Simulation summary

Crystal & Space group & System & Method & Remark & Result \\
\hline
ordered CaZn0.5Cd0.5As0.5P0.5 & Pm & - & PBEsol & - & electron band mass 0.33 m_0 \\
CuAl2-type iron distannide & - & Nb substituting for Fe, 25% Nb substitution & PBEsol+DMFT & not the ground state & largest persistent d-electron local moment in the paramagnet 2.029 μ_B; instantaneous d-shell moment (maximum over sites) 2.391 μ_B \\
Ge1 Mo1 O2 & R-3m & - & PET-MAD-S 1.6 (machine-learned potential) & - & elastic modulus C44 68.66 GPa; Poisson's ratio νH in the Hill approximation 0.296; longitudinal acoustic velocity (polycrystalline average) 5.436 km s⁻¹; polycrystalline shear wave velocity 2.924 km s⁻¹; ΘD (elastic) 427.9 K \\
CrRh2Se4 & P-1 & neutral Rh vacancy, 28-atom cell, from the pure elements & HSE06 & doubtful: it includes the strain energy of another functional's geometry & E_f 1.33 eV \\
Al1 Rh2 Sc3(110) & P4/mmm & 9.1 Å slab & SG4 & - & WF 3.88 eV \\
Cd2 Mg3 Se6 Zn1 & P3m1 & - & PBEsol & - & calculated largest spacing between adjacent energy levels near the Fermi level 1.113 eV; calculated highest occupied to lowest unoccupied eigenvalue gap 1.113 eV \\
La2AgBi & P4/mmm & neutral La vacancy, 32-atom cell & PBEsol & - & near-Fermi-level density of states (DOS, window half-width ≈ 0.4 eV) 0.848 states/eV per atom \\
Al1 Au1 Nb1 & P6_3/mmc & - & PBEsol & - & heat of formation -0.33 eV/atom \\
SnSi4CGe4 & I-4m2 & - & GFN1-xTB (tight binding) & - & near-Fermi-level density of states (DOS, window half-width ≈ 0.4 eV) 0.112 states/eV per atom \\
Ag1 Ga4 Y2 Zn3 & P-4m2 & Cd substituting for Zn (4-fold site), sublattice concentration 1/12 & HSE06 & - & near-Fermi-level density of states (DOS, window half-width ≈ 0.4 eV) 0.303 states/eV per atom \\
As3 Nb4 P3 Ta2 & C2 & Ge substituting for P (next to 3 Nb and 3 Ta), sublattice concentration 1/9 & PET-OMAD-S+D3(BJ) (machine-learned potential) & - & ΔE_sub 1.58 eV \\
Au8 Pd3 & C2/m & - & PBEsol & - & mean atomic volume 16.3 A^3/atom \\
CaMg2Rh & Pnma & - & HSE03 & - & near-Fermi-level density of states (DOS, window half-width ≈ 0.4 eV) 0.417 states/eV per atom \\
Li2 Na2 O2 S2 Zr1 & C2/m & - & PBEsol & - & calculated energy band gap 1.48 eV \\
Au2 Ba1 In1 Sn1(110) & P4/nmm & 4.9 Å slab & WC & - & near-Fermi-level density of states (DOS, window half-width ≈ 0.2 eV) 0.628 states/eV per atom \\
ordered In0.6Ga0.4As0.8Sb0.2(010) & Cm & 8.5 Å slab & PBEsol+D3 & - & E_vac − E_VBM 4.92 eV \\
Al3 As3 Ga3 P1 Sb2(010) & Cm & 12.3 Å slab & r²SCAN & - & E_vac − E_VBM 5.18 eV \\
Ba1 In2 Te4 & P4/nbm & neutral In monovacancy (site 1 of 2), 28 atoms per supercell & r2SCAN+D4 & - & calculated largest spacing between adjacent energy levels near the Fermi level 0.460 eV; calculated highest occupied to lowest unoccupied eigenvalue gap 0.000 eV \\
S1 Sc3 Se2(100) & Immm & 7.5 Å slab & HSE06 & - & calculated energy band gap 0.00 eV \\
As1 F1 Sr1 Zn1(100) & P4/nmm & 8.1 Å slab & r²SCAN & - & calculated Eg (direct) 1.421 eV \\
Mo2 Se5 Te1 V1 & Cm & nanosheet, 1L & r2SCAN+D3(BJ) & - & maximum local spin moment 0.933 μ_B \\
Hf4 O1 & Pm-3m & Zr substituting for Hf (14-fold site), sublattice concentration 1/32 & HSE06 & doubtful: it includes the strain energy of another functional's geometry & ΔE_sub -0.14 eV \\
Fe2 O9 Sc1 Sr3 & P-3m1 & Ba substituting for Sr (site 2 of 2), sublattice concentration 1/9 & HSE06 & doubtful: it includes the strain energy of another functional's geometry & ΔE_sub 0.27 eV \\
Be2 Mg1 S5 Zn2(11-20) & R3m & 7.3 Å slab & SevenNet-l3i5 (machine-learned potential) & - & specific surface energy 0.37 J m-2 \\